r2SCAN gives Nb3KC2S2 (P63/mmc, No. 194) a bulk modulus B0 of 133 GPa.
r2SCAN+rVV10 gives ordered In0.875Al0.125Sb (F-43m, No. 216) a bulk modulus B0 of 47 GPa.
r2SCAN gives Si2O3Br2 (R3, No. 146) a bulk modulus B0 of 35 GPa.
r2SCAN gives Mo8O15N (P1) a bulk modulus B0 of 260 GPa.